Relaxed structures from a DFT study of interstitial Ti at the 90° Shockley partial in Ge (Fd-3m)

They can include metastable forms and reference structures, such as a clean host or a free molecule. Learned potentials proposed many of the starting structures, and made any amorphous part.

The defect in the dipole's cell (Ge576Ti, charge +1), relaxed in r2SCAN:
577
Lattice="19.6782 -19.7375 0.0104 21.9969 19.7375 -0.0297 0 0 16.0607" pbc="T T T"
Ge 20.506 -16.857 0.019
Ge 22.787 -16.019 0.017
Ge 15.714 -13.592 0.007
Ge 22.691 -13.56 0.011
Ge 18.035 -12.753 0.011
Ge 24.969 -12.695 0.009
Ge 11 -10.325 0.011
Ge 18.01 -10.285 0.01
Ge 24.94 -10.253 0.005
Ge 20.333 -9.46 0.008
Ge 20.367 -6.996 0.011
Ge 27.253 -7.002 -0.005
Ge 15.726 -6.173 0.004
Ge 22.69 -6.167 0.007
Ge 29.558 -6.217 0.019
Ge 8.617 -6.149 0.009
Ge 29.595 -3.785 0.026
Ge 36.368 -3.832 0.017
Ge 8.536 -3.672 0
Ge 15.832 -3.701 0.006
Ge 22.796 -3.707 0.012
Ge 3.844 -2.876 0.022
Ge 18.203 -2.889 0.006
Ge 25.122 -2.872 0.007
Ge 18.514 -0.435 0.013
Ge 25.365 -0.416 0.006
Ge 38.395 -0.438 -0.015
Ge 36.091 0.341 -0.001
Ge 1.163 0.416 0.041
Ge 20.845 0.412 -0.003
Ge 35.484 2.76 -0.003
Ge 7.672 2.918 -0.002
Ge 21.138 2.866 0.006
Ge 28.107 2.858 0.005
Ge 14.353 3.016 0.02
Ge 30.519 3.613 0.044
Ge 23.478 3.704 0.006
Ge 37.791 3.678 -0.016
Ge 16.656 3.758 0.006
Ge 30.61 6.103 0.017
Ge 16.721 6.194 0.007
Ge 23.601 6.166 0.002
Ge 32.975 6.897 -0.015
Ge 19.025 6.999 0.001
Ge 25.939 6.984 0.004
Ge 19.054 9.446 0.003
Ge 12.157 9.462 -0.014
Ge 25.979 9.451 -0.001
Ge 14.464 10.242 0.021
Ge 21.356 10.278 -0.005
Ge 28.312 10.265 0.005
Ge 21.327 12.735 -0.007
Ge 28.293 12.741 -0.006
Ge 16.753 13.48 -0.004
Ge 23.631 13.564 -0.01
Ge 23.538 16.024 -0.01
Ge 18.931 16.832 -0.006
Ge 3.519 -0.411 0.088
Ge 7.957 0.449 0.074
Ge 14.46 12.676 0.069
Ge 31.88 -3.007 0.161
Ge 13.922 0.638 0.279
Ge 32.659 -0.561 0.65
Ge 11.604 0.647 1.31
Ge 11.038 3 1.845
Ge 12.199 -6.094 1.943
Ge 12.237 -3.587 1.877
Ge 34.863 -0.627 1.874
Ge 8.715 7.071 1.94
Ge 17.034 -16.864 2.016
Ge 19.332 -16.02 2.022
Ge 19.226 -13.562 2.017
Ge 26.123 -13.523 2.001
Ge 14.494 -12.814 2.016
Ge 21.53 -12.736 2.015
Ge 14.495 -10.315 2.009
Ge 21.496 -10.277 2.013
Ge 28.375 -10.243 1.984
Ge 9.836 -9.45 2.021
Ge 16.833 -9.476 2.02
Ge 30.692 -9.49 2.004
Ge 23.8 -9.441 2.014
Ge 30.688 -7.07 2.01
Ge 16.87 -6.995 2.024
Ge 23.828 -6.988 2.014
Ge 9.847 -6.938 2.01
Ge 19.214 -6.179 2.02
Ge 26.138 -6.17 2.005
Ge 5.044 -3.686 2.036
Ge 19.321 -3.71 2.028
Ge 26.231 -3.715 2.01
Ge 35.27 -3.022 2.029
Ge 21.667 -2.879 2.019
Ge 28.544 -2.912 2.037
Ge 7.367 -2.828 2.046
Ge 14.679 -2.825 1.991
Ge 21.908 -0.419 2.028
Ge 28.79 -0.449 1.955
Ge 17.486 0.414 2.044
Ge 24.248 0.425 2.005
Ge 39.427 0.417 2.005
Ge 4.267 2.888 2.018
Ge 17.711 2.872 2.018
Ge 24.611 2.874 2.019
Ge 34.16 3.501 1.996
Ge 20.029 3.699 2.016
Ge 26.991 3.686 2.03
Ge 6.512 3.77 1.984
Ge 13.267 3.896 2
Ge 34.149 6.027 1.99
Ge 20.142 6.157 2.011
Ge 27.1 6.156 2.015
Ge 13.295 6.302 2.012
Ge 29.466 6.938 2.038
Ge 15.607 7.025 2.013
Ge 22.459 6.994 2.009
Ge 29.498 9.436 2.014
Ge 15.618 9.452 2.025
Ge 22.501 9.456 2.007
Ge 17.914 10.263 2.013
Ge 24.821 10.284 2.004
Ge 17.888 12.704 2.02
Ge 24.802 12.751 2.003
Ge 20.171 13.55 2.004
Ge 27.122 13.583 2.002
Ge 20.077 16.001 2.001
Ge 22.355 16.846 1.998
Ge 22.062 19.31 2.013
Ge 32.975 -6.263 2.087
Ge 15.174 -0.392 2.088
Ge 4.687 0.437 2.095
Ge 31.69 2.746 2.067
Ge 32.99 -3.831 2.155
Ge 7.098 -0.355 2.201
Ge 31.119 0.313 2.324
Ge 11.742 -0.362 3.611
Ge 11.136 -2.772 3.912
Ge 35.898 0.362 3.885
Ge 9.886 3.856 3.866
Ge 9.87 6.279 3.925
Ge 20.508 -16.852 4.032
Ge 22.79 -16.012 4.033
Ge 15.727 -13.587 4.019
Ge 22.685 -13.559 4.025
Ge 18.046 -12.753 4.024
Ge 24.974 -12.728 4.019
Ge 11.004 -10.314 4.024
Ge 18.018 -10.287 4.023
Ge 24.935 -10.283 4.017
Ge 20.34 -9.463 4.022
Ge 27.229 -9.464 4
Ge 13.332 -9.441 4.008
Ge 20.374 -7 4.022
Ge 27.232 -7.036 4.011
Ge 13.351 -6.935 3.986
Ge 29.542 -6.303 4.012
Ge 22.694 -6.168 4.021
Ge 8.689 -6.062 4.029
Ge 15.711 -6.14 4.03
Ge 29.572 -3.898 4.021
Ge 15.786 -3.658 4.04
Ge 22.801 -3.709 4.02
Ge 8.679 -3.54 4.025
Ge 3.816 -2.883 4.034
Ge 18.178 -2.872 4.037
Ge 25.122 -2.88 4.014
Ge 3.495 -0.419 4.046
Ge 25.353 -0.422 3.999
Ge 38.267 -0.438 3.967
Ge 1.172 0.425 4.029
Ge 27.679 0.375 3.956
Ge 28.15 2.814 4.034
Ge 35.498 2.817 3.982
Ge 14.286 2.905 3.985
Ge 21.141 2.869 4.028
Ge 7.621 3.017 4.019
Ge 16.598 3.701 4.019
Ge 23.482 3.709 4.023
Ge 37.815 3.684 3.989
Ge 16.697 6.154 4.019
Ge 23.607 6.175 4.017
Ge 32.993 6.912 4.005
Ge 19.005 6.974 4.016
Ge 25.947 7 4.015
Ge 12.158 7.071 4.017
Ge 19.043 9.424 4.017
Ge 12.154 9.49 4.022
Ge 25.996 9.475 4.011
Ge 14.469 10.241 4.032
Ge 21.343 10.267 4.014
Ge 28.336 10.306 4.01
Ge 21.319 12.726 4.012
Ge 28.341 12.799 4.005
Ge 16.738 13.504 4.032
Ge 23.62 13.556 4.008
Ge 23.52 16.014 4.005
Ge 18.927 16.84 4.006
Ge 36.363 -3.797 4.055
Ge 18.474 -0.416 4.104
Ge 14.033 0.441 4.068
Ge 20.832 0.415 4.064
Ge 30.599 3.567 4.111
Ge 30.635 6.076 4.06
Ge 14.459 12.664 4.056
Ge 31.807 -3.013 4.167
Ge 8.062 0.63 4.302
Ge 31.25 -0.654 4.641
Ge 10.367 0.639 5.346
Ge 28.947 -0.632 5.766
Ge 10.92 2.983 5.874
Ge 17.02 -16.868 6.037
Ge 19.323 -16.031 6.041
Ge 19.221 -13.569 6.037
Ge 26.119 -13.508 6.042
Ge 14.552 -12.748 6.027
Ge 21.526 -12.744 6.035
Ge 14.525 -10.27 6.015
Ge 21.49 -10.285 6.033
Ge 28.383 -10.255 6.003
Ge 9.837 -9.451 6.033
Ge 16.858 -9.453 6.028
Ge 23.793 -9.457 6.025
Ge 30.684 -9.459 6.036
Ge 16.89 -6.983 6.026
Ge 23.817 -7.007 6.029
Ge 30.684 -7.038 6.041
Ge 9.847 -6.945 6.034
Ge 19.232 -6.172 6.029
Ge 26.123 -6.198 6.02
Ge 12.194 -6.1 6.011
Ge 26.189 -3.759 6.025
Ge 5.027 -3.704 6.03
Ge 19.343 -3.71 6.031
Ge 12.224 -3.596 5.988
Ge 28.494 -3.01 6.004
Ge 21.69 -2.876 6.03
Ge 35.189 -2.927 6.021
Ge 7.332 -2.824 6.022
Ge 34.966 -0.45 5.955
Ge 21.982 -0.423 6.043
Ge 24.318 0.422 6.026
Ge 39.394 0.41 5.978
Ge 4.269 2.901 6.032
Ge 17.69 2.866 6.034
Ge 24.623 2.877 6.026
Ge 13.228 3.743 6.003
Ge 20.016 3.693 6.028
Ge 26.996 3.688 6.018
Ge 34.317 3.661 6.019
Ge 6.52 3.794 6.047
Ge 34.229 6.136 6.01
Ge 13.263 6.19 6.011
Ge 20.135 6.154 6.026
Ge 27.101 6.16 6.019
Ge 8.73 7.049 5.96
Ge 15.573 6.978 6.024
Ge 22.454 6.989 6.021
Ge 29.456 6.969 6.03
Ge 15.6 9.416 6.033
Ge 22.498 9.45 6.02
Ge 29.494 9.456 6.018
Ge 17.902 10.235 6.024
Ge 24.817 10.278 6.016
Ge 17.885 12.676 6.023
Ge 24.797 12.742 6.013
Ge 20.163 13.551 6.017
Ge 27.114 13.571 6.008
Ge 20.078 16.009 6.016
Ge 22.359 16.851 6.015
Ge 22.072 19.32 6.007
Ge 32.99 -6.276 6.067
Ge 32.97 -3.857 6.121
Ge 14.633 -2.822 6.073
Ge 6.821 -0.385 6.13
Ge 4.524 0.434 6.072
Ge 17.302 0.422 6.111
Ge 31.989 2.801 6.094
Ge 14.882 -0.353 6.213
Ge 32.672 0.391 6.284
Ge 10.235 -0.392 7.623
Ge 10.859 -2.806 7.92
Ge 27.95 0.353 7.876
Ge 9.887 3.843 7.916
Ge 15.73 -13.573 8.044
Ge 22.692 -13.557 8.044
Ge 18.049 -12.743 8.047
Ge 24.972 -12.691 8.041
Ge 11.008 -10.302 8.044
Ge 18.019 -10.274 8.043
Ge 24.945 -10.247 8.037
Ge 13.345 -9.462 8.025
Ge 20.341 -9.453 8.041
Ge 27.247 -9.428 8.011
Ge 13.379 -6.973 8.003
Ge 20.376 -6.989 8.043
Ge 27.27 -6.987 8.027
Ge 15.732 -6.166 8.036
Ge 22.7 -6.162 8.039
Ge 29.579 -6.189 8.045
Ge 8.619 -6.148 8.04
Ge 36.341 -3.799 8.004
Ge 8.538 -3.671 8.032
Ge 15.836 -3.696 8.039
Ge 22.811 -3.699 8.042
Ge 29.624 -3.745 8.045
Ge 18.208 -2.884 8.039
Ge 25.144 -2.871 8.033
Ge 18.52 -0.431 8.047
Ge 25.521 -0.425 7.973
Ge 38.349 -0.439 8.004
Ge 20.856 0.412 8.03
Ge 36.031 0.363 7.985
Ge 28.198 2.825 7.985
Ge 35.521 2.807 8.032
Ge 7.671 2.918 8.03
Ge 21.138 2.866 8.034
Ge 30.61 3.608 8.02
Ge 23.479 3.704 8.026
Ge 37.825 3.696 8.029
Ge 16.651 3.759 8.038
Ge 30.642 6.106 8.016
Ge 16.718 6.195 8.036
Ge 23.599 6.167 8.028
Ge 9.861 6.266 7.97
Ge 32.998 6.93 8.014
Ge 12.159 7.042 8.014
Ge 19.022 6.998 8.033
Ge 25.936 6.986 8.021
Ge 19.053 9.444 8.033
Ge 12.155 9.466 8.021
Ge 25.979 9.454 8.023
Ge 14.467 10.231 8.038
Ge 21.353 10.28 8.026
Ge 28.31 10.276 8.022
Ge 21.328 12.737 8.023
Ge 28.293 12.749 8.019
Ge 16.733 13.501 8.013
Ge 23.631 13.567 8.022
Ge 23.539 16.025 8.022
Ge 18.914 16.831 8.016
Ge 20.506 -16.855 8.053
Ge 22.788 -16.016 8.05
Ge 3.845 -2.875 8.054
Ge 3.528 -0.41 8.117
Ge 1.175 0.42 8.069
Ge 7.959 0.449 8.106
Ge 14.35 3.016 8.051
Ge 14.454 12.656 8.052
Ge 31.94 -3.003 8.159
Ge 13.917 0.638 8.312
Ge 32.493 -0.632 8.511
Ge 11.601 0.647 9.343
Ge 34.737 -0.639 9.813
Ge 12.238 -3.586 9.909
Ge 11.037 2.999 9.876
Ge 26.122 -13.522 10.034
Ge 21.532 -12.733 10.05
Ge 14.498 -10.309 10.042
Ge 21.501 -10.273 10.047
Ge 28.372 -10.242 10.018
Ge 30.682 -9.481 10.039
Ge 23.805 -9.435 10.047
Ge 30.677 -7.058 10.048
Ge 23.838 -6.982 10.047
Ge 9.848 -6.935 10.044
Ge 26.15 -6.159 10.037
Ge 12.201 -6.092 9.976
Ge 26.248 -3.704 10.045
Ge 35.231 -3.024 10.025
Ge 21.683 -2.875 10.048
Ge 14.679 -2.824 10.023
Ge 21.97 -0.419 10.034
Ge 28.812 -0.447 10.025
Ge 24.345 0.413 9.986
Ge 39.424 0.415 10.007
Ge 17.71 2.875 10.048
Ge 24.632 2.869 10.02
Ge 34.174 3.52 10.027
Ge 20.03 3.699 10.043
Ge 27.01 3.672 9.996
Ge 6.511 3.771 10.016
Ge 13.265 3.895 10.031
Ge 34.154 6.042 10.022
Ge 20.142 6.156 10.04
Ge 27.109 6.15 10.014
Ge 13.295 6.301 10.042
Ge 15.607 7.024 10.044
Ge 22.459 6.993 10.035
Ge 29.463 6.962 10.023
Ge 8.713 7.072 9.973
Ge 15.618 9.449 10.047
Ge 22.502 9.456 10.035
Ge 29.496 9.452 10.023
Ge 17.911 10.267 10.036
Ge 24.822 10.283 10.031
Ge 17.883 12.71 10.027
Ge 24.803 12.749 10.032
Ge 20.167 13.551 10.03
Ge 27.123 13.582 10.032
Ge 20.068 16.002 10.023
Ge 22.348 16.846 10.025
Ge 22.06 19.311 10.027
Ge 17.038 -16.866 10.06
Ge 19.333 -16.019 10.062
Ge 19.228 -13.561 10.054
Ge 14.499 -12.806 10.05
Ge 16.837 -9.471 10.052
Ge 9.839 -9.445 10.054
Ge 16.875 -6.99 10.056
Ge 32.986 -6.332 10.085
Ge 19.22 -6.174 10.052
Ge 32.998 -3.93 10.144
Ge 5.045 -3.687 10.067
Ge 19.332 -3.706 10.059
Ge 28.566 -2.902 10.063
Ge 7.367 -2.828 10.077
Ge 15.173 -0.391 10.119
Ge 4.69 0.437 10.127
Ge 17.485 0.417 10.073
Ge 31.696 2.811 10.09
Ge 4.267 2.888 10.05
Ge 7.099 -0.356 10.232
Ge 31.111 0.396 10.182
Ge 11.741 -0.362 11.643
Ge 11.135 -2.771 11.944
Ge 35.879 0.309 11.874
Ge 9.886 3.855 11.897
Ge 13.329 -9.445 12.041
Ge 27.239 -9.44 12.033
Ge 27.252 -7.003 12.049
Ge 13.35 -6.938 12.019
Ge 36.36 -3.797 12.044
Ge 25.14 -2.868 12.05
Ge 32.382 -0.526 12.019
Ge 25.379 -0.412 12.031
Ge 38.27 -0.436 11.965
Ge 1.167 0.424 12.05
Ge 27.701 0.435 12.004
Ge 35.458 2.765 12.02
Ge 14.288 2.904 12.015
Ge 21.152 2.867 12.047
Ge 28.115 2.874 12.041
Ge 7.621 3.017 12.05
Ge 23.495 3.701 12.033
Ge 37.782 3.659 12.031
Ge 23.613 6.169 12.037
Ge 9.87 6.278 11.955
Ge 32.982 6.905 12.037
Ge 19.007 6.976 12.044
Ge 25.954 6.989 12.028
Ge 12.158 7.07 12.046
Ge 19.043 9.427 12.041
Ge 12.152 9.489 12.048
Ge 25.999 9.467 12.033
Ge 21.344 10.267 12.043
Ge 28.338 10.299 12.036
Ge 21.317 12.725 12.039
Ge 28.341 12.794 12.034
Ge 16.745 13.503 12.045
Ge 23.618 13.554 12.036
Ge 23.516 16.012 12.032
Ge 18.927 16.845 12.031
Ge 20.513 -16.851 12.066
Ge 22.793 -16.007 12.066
Ge 15.71 -13.609 12.055
Ge 22.691 -13.553 12.057
Ge 18.033 -12.763 12.059
Ge 24.979 -12.717 12.051
Ge 11.004 -10.319 12.059
Ge 18.013 -10.295 12.055
Ge 24.945 -10.268 12.05
Ge 20.337 -9.465 12.054
Ge 20.377 -7.001 12.054
Ge 22.698 -6.162 12.052
Ge 29.556 -6.226 12.05
Ge 8.688 -6.062 12.062
Ge 15.71 -6.142 12.06
Ge 29.605 -3.797 12.08
Ge 15.788 -3.659 12.07
Ge 22.813 -3.703 12.053
Ge 8.678 -3.54 12.056
Ge 31.878 -2.991 12.116
Ge 3.814 -2.886 12.063
Ge 18.181 -2.872 12.064
Ge 3.491 -0.421 12.072
Ge 18.49 -0.417 12.121
Ge 14.033 0.441 12.098
Ge 20.857 0.412 12.067
Ge 16.6 3.704 12.051
Ge 30.513 3.676 12.074
Ge 30.607 6.145 12.052
Ge 16.697 6.158 12.051
Ge 14.474 10.222 12.064
Ge 14.476 12.642 12.062
Ge 8.06 0.63 12.334
Ge 10.366 0.639 13.377
Ge 10.921 2.982 13.905
Ge 14.492 -10.322 14.044
Ge 28.381 -10.256 14.032
Ge 12.192 -6.102 14.041
Ge 12.223 -3.597 14.018
Ge 35.05 -0.46 14.022
Ge 28.769 -0.417 14.017
Ge 24.293 0.426 14.047
Ge 39.39 0.405 13.996
Ge 34.152 3.465 14.048
Ge 13.23 3.742 14.032
Ge 34.147 6.004 14.041
Ge 13.265 6.188 14.039
Ge 8.73 7.049 13.989
Ge 22.462 6.983 14.047
Ge 22.501 9.446 14.048
Ge 24.821 10.269 14.044
Ge 17.887 12.678 14.046
Ge 24.796 12.735 14.041
Ge 20.165 13.55 14.046
Ge 27.114 13.563 14.04
Ge 20.075 16.008 14.043
Ge 22.357 16.85 14.042
Ge 22.07 19.319 14.029
Ge 17.015 -16.874 14.067
Ge 19.319 -16.032 14.071
Ge 19.22 -13.57 14.067
Ge 26.121 -13.508 14.072
Ge 14.488 -12.823 14.057
Ge 21.527 -12.739 14.065
Ge 21.495 -10.277 14.063
Ge 9.833 -9.456 14.066
Ge 16.832 -9.484 14.058
Ge 30.684 -9.463 14.062
Ge 23.801 -9.44 14.056
Ge 16.876 -7.006 14.055
Ge 23.832 -6.983 14.06
Ge 30.66 -7.039 14.068
Ge 9.845 -6.948 14.065
Ge 32.996 -6.373 14.099
Ge 19.22 -6.185 14.058
Ge 26.142 -6.152 14.054
Ge 33.028 -3.96 14.143
Ge 5.026 -3.709 14.06
Ge 19.336 -3.719 14.058
Ge 26.24 -3.698 14.065
Ge 35.291 -2.958 14.073
Ge 21.683 -2.88 14.057
Ge 28.553 -2.881 14.072
Ge 7.328 -2.825 14.052
Ge 14.633 -2.823 14.102
Ge 21.967 -0.425 14.064
Ge 4.516 0.433 14.102
Ge 17.312 0.421 14.131
Ge 31.079 0.375 14.141
Ge 31.659 2.775 14.074
Ge 4.271 2.9 14.062
Ge 17.697 2.866 14.062
Ge 24.608 2.88 14.055
Ge 20.026 3.692 14.052
Ge 26.97 3.705 14.053
Ge 6.521 3.794 14.077
Ge 20.14 6.154 14.053
Ge 27.092 6.171 14.051
Ge 15.574 6.982 14.06
Ge 29.448 6.971 14.067
Ge 15.602 9.422 14.074
Ge 29.489 9.455 14.054
Ge 17.905 10.237 14.05
Ge 6.815 -0.386 14.161
Ge 14.888 -0.353 14.238
Ti 32.791 -1.38 14.305
Ge 10.234 -0.393 15.654
Ge 10.858 -2.807 15.949
Ge 9.889 3.843 15.945
Ge 27.24 -9.439 16.04
Ge 13.374 -6.984 16.031
Ge 27.698 0.417 16.029
Ge 9.862 6.266 15.999
Ge 12.162 7.039 16.04
Ge 13.334 -9.477 16.053
